[r2SCAN] NiAgSn6 (R-3, no. 148): D(E) averaged from about 0.2 eV below to about 0.2 eV above EF = 0.424 states/eV per atom
[optB88-vdW] 2H-tantalum disulfide (P63/mmc, no. 194), +2.4% uniaxial strain along [1-100]: D(E) averaged from about 0.2 eV below to about 0.2 eV above EF = 0.832 states/eV per atom, E_strain = 6.250 meV atom⁻¹, uniaxial stress σ (positive in tension) = 4.129 GPa
[LDA] HfTaSnSe6 (Cm, no. 8), at 4.5 GPa: D(E) averaged from about 0.2 eV below to about 0.2 eV above EF = 0.257 states/eV per atom
[r2SCAN] Ca2Pt6Si (C2/m, no. 12): D(E) averaged from about 0.2 eV below to about 0.2 eV above EF = 0.322 states/eV per atom
[PBEsol] CoPt4Ni3 (I4/mmm), at 4.5 GPa: D(E) averaged from about 0.2 eV below to about 0.2 eV above EF = 1.402 states/eV per atom, spin polarization ratio near the Fermi energy = -54.92 %, largest atomic spin magnetic moment = 1.872 Bohr magnetons, atomic orbital magnetic moment (most magnetic element) = 0.078 Bohr magnetons
[HSE06] Nb2NiAs (P21/m, no. 11): D(E) averaged from about 0.2 eV below to about 0.2 eV above EF = 0.428 states/eV per atom, Hill-averaged shear modulus GH = 101.3 GPa, Young's modulus E in the Hill approximation = 262.9 GPa, Poisson's ratio (Hill) = 0.297, longitudinal sound speed in the polycrystalline material = 6.331 km/s, speed of sound (shear waves, polycrystal) = 3.402 km/s
[r2SCAN] TaPtNi2Al4 (R3m, no. 160): D(E) averaged from about 0.2 eV below to about 0.2 eV above EF = 0.286 states/eV per atom
[HSE06] Ta7Ni (Im-3m, no. 229), +2.25% biaxial strain in the (110) plane: D(E) averaged from about 0.2 eV below to about 0.2 eV above EF = 0.856 states/eV per atom, E_strain = 9.761 meV atom⁻¹, average in-plane stress (tensile positive) = 3.890 GPa
[HSE06] Mg5Pd4Pt (P4/mmm, no. 123) (remark: doubtful): D(E) averaged from about 0.2 eV below to about 0.2 eV above EF = 0.229 states/eV per atom
[r2SCAN] InGaAlSb3 (I4mm): D(E) averaged from about 0.2 eV below to about 0.2 eV above EF = 0.449 states/eV per atom
[OFR2] Al2B2P3N (P3m1, no. 156): D(E) averaged from about 0.2 eV below to about 0.2 eV above EF = 0.035 states/eV per atom
[r2SCAN] Pd6Si (P4/mmm, no. 123): D(E) averaged from about 0.2 eV below to about 0.2 eV above EF = 0.487 states/eV per atom, Hill-averaged shear modulus GH = 56.77 GPa, Young's modulus E in the Hill approximation = 154.0 GPa, C11 = 234.2 GPa, C12 = 165.1 GPa, C13 = 140.4 GPa
[AM05] MgTaCo2 (Fm-3m, no. 225) (remark: doubtful: the smearing may have much effect on the result): D(E) averaged from about 0.2 eV below to about 0.2 eV above EF = 0.806 states/eV per atom, ⟨vF⟩ = 2.792 10⁵ m/s, spin polarization ratio near the Fermi energy = 20.90 %, largest atomic spin magnetic moment = 0.355 Bohr magnetons
[LAK] ZrTi2PdSi4 (Pm), +0.8% biaxial strain in the (010) plane: D(E) averaged from about 0.2 eV below to about 0.2 eV above EF = 0.406 states/eV per atom
[BEEF-vdW] V3NiS6 (R-3, no. 148) (remark: doubtful): D(E) averaged from about 0.2 eV below to about 0.2 eV above EF = 0.782 states/eV per atom, spin polarization ratio near the Fermi energy = 92.52 %, largest atomic spin magnetic moment = 1.351 Bohr magnetons
[HSE06] SrLa2Ag3Au3 (P-62m): D(E) averaged from about 0.2 eV below to about 0.2 eV above EF = 0.551 states/eV per atom